Computed values

HSE06 run on CaWO4 (calcium wolframate) (C2/c, no. 15), Ba at the Ca position (BaCa), 1 out of 4 finished: ΔE_sub = 0.5 eV